* h-BN (P63/mmc), Al on B's site next to Al on B's site, at the measured lattice, charge +1, spin 1/2, about C2 symmetry, nucleus: B with 3 N at 1.43 to 1.45 Å, 3.7 Å from the atom with the most spin, mean of 2 alike: HSE06 hybrid DFT (remark: in a test radical the isotropic part was over 25% off the all-electron value) isotropic ¹¹B hyperfine coupling a 0.73 MHz, axial ¹¹B hyperfine coupling b (A∥ = a + 2b) 0.70 MHz